| compound | case | method | remark | result |
|---|---|---|---|---|
| Ge(100)-(2×1), with one H on each dimer atom | reaction Ge-H* + Hf(NEtMe)4 → Ge-NEtMe* + HfH(NEtMe)3 (ligand's swap with surface hydrogen), 1.28 nm² cell | RPBE//r2SCAN+rVV10 | not checked against measurements | energy of adsorption before reaction, with negative values for bound states 0.65 eV; E(separated products) − E(separated reactants) 1.04 eV; product-complex energy relative to the separated reactants (products adsorbed, not yet desorbed) 2.30 eV; ΔE_des of the gaseous product -1.27 eV |
| α-cristobalite SiO₂(101) with a single-silanol density of 4.9 nm⁻² | reaction Si-O-H* + AlMe3 → Si-O-AlMe2* + CH4 (next cycle's ligand exchange; following O-H* + SiCl4 → O-SiCl3* + HCl and then O-SiCl3* + H2O → O-SiCl2(OH)* + HCl and then O-SiCl2(OH)* + H2O → O-SiCl(OH)2* + HCl and then O-SiCl(OH)2* + H2O → O-Si(OH)3* + HCl; the grafted Si is bonded to one O of the surface), simulation cell of area 1.63 nm² | rev-vdW-DF2//r2SCAN+rVV10 | not checked against measurements | energy change on reactant adsorption (adsorbed minus separated) -1.07 eV; net energy change from isolated reactants to isolated products -2.01 eV; ΔE_rxn (separated reactants → separated products, best site found) -2.50 eV; reaction energy ΔE from non-interacting reactants to adsorbed products, desorption not included -2.14 eV; energy required to desorb the gaseous product 0.13 eV |
| clean InAs(110) | reaction Sb(CH3)3(g) → Sb(CH3)2* + CH3* (dissociative adsorption; Sb(CH3)2 goes to the As atom and CH3 to the In atom) at two bonded surface atoms (bare In and bare As), 1.57 nm² cell | rev-vdW-DF2//r2SCAN+rVV10 | not checked against measurements | energy of adsorption before reaction, with negative values for bound states -0.83 eV; reaction energy with the separated reactants as the zero of energy, to the product -0.86 eV |
| NH₂- and H-passivated Si(100)-2×1 with one of each per dimer, lined up on opposite sides of the dimer row | reaction N-H* + ZrCp(NMe2)3 → N-Zr(C5H5)(NMe2)2* + HNMe2 (first ligand exchange), simulation cell of area 1.18 nm² | HSE06-D3(BJ)//r2SCAN+rVV10 | not checked against measurements | energy change on reactant adsorption (adsorbed minus separated) -0.82 eV; net energy change from isolated reactants to isolated products -0.79 eV; reaction energy ΔE from non-interacting reactants to adsorbed products, desorption not included -0.93 eV; energy required to desorb the gaseous product 0.14 eV |
| a-Al₂O₃ with 7.2 F/nm² | ligand transfer F* + NbCl5 → Cl* + NbFCl4, which hands Cl to a top Al atom (originally bonded to 2 O and 2 F), cell area 1.11 nm² | HSE06-D3(BJ)//r2SCAN+rVV10 | not checked against measurements; one patch of a glass that a learned potential made; the surface is metastable, as it has a lower form | energy of adsorption before the reaction step (negative if bound) -1.54 eV; energy of reaction between the separated reactants and the separated products -0.01 eV; final-state energy before desorption, relative to the separated reactants -1.01 eV; energy change on desorption of the gaseous product 1.00 eV |
| β-Si3N4(0001) with 6.0 NH2 and 6.0 NH per nm² | reaction N-H* + P(NMe2)3 → N-P(NMe2)2* + HNMe2 (first ligand exchange), 1.50 nm² cell | r2SCAN+rVV10 | not checked against measurements | energy change on reactant adsorption (adsorbed minus separated) -0.67 eV; net energy change from isolated reactants to isolated products -0.49 eV; reaction energy ΔE from non-interacting reactants to adsorbed products, desorption not included -0.92 eV; energy required to desorb the gaseous product 0.43 eV |
| bare monoclinic HfO2(-111) | reaction SiMe3(NHSiMe3) → SiMe3* + NHSiMe3* (dissociative adsorption), 1.31 nm² cell | RPBE//r2SCAN+rVV10 | not checked against measurements | energy change on reactant adsorption (adsorbed minus separated) 0.92 eV; E_rxn of the product vs. separated reactants 0.24 eV |
| clean MgO(100) surface | ligand transfer O* + COF2 → O-COF* + F*, which hands F to a top Mg atom (originally bonded to 5 O), cell area 1.41 nm² | r2SCAN+rVV10 | not checked against measurements | energy of adsorption before the reaction step (negative if bound) -1.52 eV; reaction energy with the separated reactants as the zero of energy -0.81 eV |
| (0001)-oriented LaF₃ surface | ligand transfer F* + TiCl4 → Cl* + TiFCl3, which hands Cl to a top La atom (originally bonded to 9 F; already with 2 Cl in place of as many F), cell area 1.33 nm² | RPBE//r2SCAN+rVV10 | not checked against measurements | energy of adsorption before the reaction step (negative if bound) 0.29 eV |
| (001)-oriented SnF₄ surface | ligand transfer F* + SiCl3(CH3) → Cl* + SiFCl2(CH3), which hands Cl to a top Sn atom (originally bonded to 6 F), cell area 1.65 nm² | HSE06-D3(BJ)//r2SCAN+rVV10 | not checked against measurements | energy of adsorption before the reaction step (negative if bound) -0.36 eV; energy of reaction between the separated reactants and the separated products -0.85 eV; final-state energy before desorption, relative to the separated reactants -1.28 eV; energy change on desorption of the gaseous product 0.43 eV |
| amorphous Ta₂O₅ surface bearing 4.7 OH per square nanometer | etch step HBr(g) → Br (held as an anion, near the surface but with no covalent bond to it) + H (on 1 O) (HBr splitting its H-Br bond, starting over Ta and O), in-plane cell area of 1.27 nm² | HSE06-D3(BJ)//r2SCAN+rVV10 | not checked against measurements; one patch of a glass that a learned potential made; the surface is metastable, as it has a lower form | energy change on adsorption of the intact reactant (negative if bound) -0.52 eV; product energy minus the sum of the isolated reactant energies -1.05 eV |
| (100)-(2×1) Si₀.₅Ge₀.₅ with one H on each dimer atom | etch step (*Ge)2(*SiH)GeH + I(g) → (*Ge)2(*SiH)Ge• + HI(g) (I• taking H), cell area 1.22 nm² | RPBE//r2SCAN+rVV10 | not checked against measurements; one random arrangement of the alloy; without the halogen atom's spin-orbit coupling | energy of adsorption before the reaction step (negative if bound) -0.41 eV |